Calculated properties

[LDA] polar orthorhombic (Pca21) HfO2 with uncompensated vacancies on 1.56% of the O sites, (001) film at -2% biaxial strain, Hf32O63 cell, single domain, axis 1 the long one and 3 along the polarization as counted from fluorite (remark: not checked against measurements): elastic stiffness coefficient c44 (Voigt notation) = 99 GPa, elastic stiffness coefficient c55 (Voigt notation) = 112 GPa, elastic stiffness coefficient c66 (Voigt notation) = 161 GPa
[PBEsol] polar orthorhombic (Pca21) Hf0.5Zr0.5O2 with Ti on 6.25% of the cation sites, coherently strained (111) film, -3% biaxial, disorder represented by one Hf15Zr15Ti2O64 quasirandom cell, single ferroelectric domain, 1-axis long, 3-axis parallel to the fluorite-referenced polarization (remark: not checked against measurements): elastic stiffness coefficient c44 (Voigt notation) = 87 GPa, elastic stiffness coefficient c55 (Voigt notation) = 97 GPa, elastic stiffness coefficient c66 (Voigt notation) = 136 GPa
[HSE06] polar Pca2₁ phase of ZrO2 with 18.8 cat.% Sc and compensating vacancies on 4.69% of O sites, stress-free, one Zr26Sc6O61 SQS, monodomain, 1 = long axis, 3 = polarization direction with fluorite as the nonpolar reference (remark: not checked against measurements; the polar phase is strongly distorted; a more distorted form of the stress-free polar phase is lower): elastic stiffness coefficient c44 (Voigt notation) = 47 GPa, elastic stiffness coefficient c55 (Voigt notation) = 51 GPa, elastic stiffness coefficient c66 (Voigt notation) = 78 GPa
[r2SCAN+rVV10] Al–Ga co-doped polar o-phase ZrO2 (Pca2_1) with Al on 3.12% and Ga on 3.12% of cation sites, compensated by vacancies on 1.56% of O sites, stress-free, one Zr30AlGaO63 SQS, monodomain, 1 = long axis, 3 = polarization direction with fluorite as the nonpolar reference (remark: not checked against measurements): elastic stiffness coefficient c44 (Voigt notation) = 67 GPa, elastic stiffness coefficient c55 (Voigt notation) = 54 GPa, elastic stiffness coefficient c66 (Voigt notation) = 93 GPa
[HSE06] polar Pca2₁ phase of Hf0.5Zr0.5O2 with 6.25 cat.% Co and compensating vacancies on 3.12% of O sites, stress-free, one Hf15Zr15Co2O62 SQS, monodomain, 1 = long axis, 3 = polarization direction with fluorite as the nonpolar reference (remark: not checked against measurements): elastic stiffness coefficient c44 (Voigt notation) = 77 GPa, elastic stiffness coefficient c55 (Voigt notation) = 73 GPa, elastic stiffness coefficient c66 (Voigt notation) = 102 GPa
[r2SCAN+rVV10] polar orthorhombic (Pca21) Hf0.5Zr0.5O2 with Ge on 6.25% of the cation sites and uncompensated vacancies on 3.12% of the O sites, stress-free, one quasi-random Hf15Zr15Ge2O62 cell, single domain, axis 1 the long one and 3 along the polarization as counted from fluorite (remark: not checked against measurements): elastic stiffness coefficient c44 (Voigt notation) = 85 GPa, elastic stiffness coefficient c55 (Voigt notation) = 79 GPa, elastic stiffness coefficient c66 (Voigt notation) = 107 GPa
[r2SCAN+rVV10] polar Pca2₁ phase of Hf0.5Zr0.5O2 with 18.8 cat.% Al and compensating vacancies on 4.69% of O sites, stress-free, one Hf13Zr13Al6O61 SQS, monodomain, 1 = long axis, 3 = polarization direction with fluorite as the nonpolar reference (remark: not checked against measurements): elastic stiffness coefficient c44 (Voigt notation) = 80 GPa, elastic stiffness coefficient c55 (Voigt notation) = 70 GPa, elastic stiffness coefficient c66 (Voigt notation) = 91 GPa
[LDA] polar Pca2₁ phase of HfO2 with 6.25 cat.% Dy and compensating vacancies on 1.56% of O sites, stress-free, one Hf30Dy2O63 SQS, monodomain, 1 = long axis, 3 = polarization direction with fluorite as the nonpolar reference (remark: not checked against measurements): elastic stiffness coefficient c44 (Voigt notation) = 90 GPa, elastic stiffness coefficient c55 (Voigt notation) = 89 GPa, elastic stiffness coefficient c66 (Voigt notation) = 127 GPa
[r²SCAN] polar orthorhombic (Pca21) ZrO2 with Sr on 3.12% of the cation sites and W on 3.12% of the cation sites, stress-free, one quasi-random Zr30SrWO64 cell, single domain, axis 1 the long one and 3 along the polarization as counted from fluorite (remark: not checked against measurements): elastic stiffness coefficient c44 (Voigt notation) = 81 GPa, elastic stiffness coefficient c55 (Voigt notation) = 72 GPa, elastic stiffness coefficient c66 (Voigt notation) = 111 GPa
[PBEsol] ZrO2 in space group Pca2₁ (No. 29), (101)-oriented film, ε = -3% (biaxial), monodomain, x1 along the long cell axis, x3 along P referenced to fluorite (remark: not checked against measurements): elastic stiffness coefficient c44 (Voigt notation) = 89 GPa, elastic stiffness coefficient c55 (Voigt notation) = 94 GPa, elastic stiffness coefficient c66 (Voigt notation) = 137 GPa
[PBEsol] Pca2₁ HfO2 with Ga on 12.5% and Nb on 12.5% of the cation sites, stress-free, one Hf24Ga4Nb4O64 SQS, monodomain, 1 = long axis, 3 = polarization direction with fluorite as the nonpolar reference (remark: not checked against measurements): elastic stiffness coefficient c44 (Voigt notation) = 73 GPa, elastic stiffness coefficient c55 (Voigt notation) = 62 GPa, elastic stiffness coefficient c66 (Voigt notation) = 99 GPa
[r2SCAN+rVV10] polar orthorhombic (Pca21) ZrO2 with Ti on 6.25% of the cation sites, coherently strained (111) film, +3% biaxial, disorder represented by one Zr30Ti2O64 quasirandom cell, single ferroelectric domain, 1-axis long, 3-axis parallel to the fluorite-referenced polarization (remark: not checked against measurements; the polar phase is strongly distorted): elastic stiffness coefficient c44 (Voigt notation) = 66 GPa, elastic stiffness coefficient c55 (Voigt notation) = -19 GPa, elastic stiffness coefficient c66 (Voigt notation) = 65 GPa